Calculated properties

We ran r²SCAN on BaMo$_{2}$O$_{4}$ (No. 141) and found that its maximum site-projected spin moment is 2.294 μB.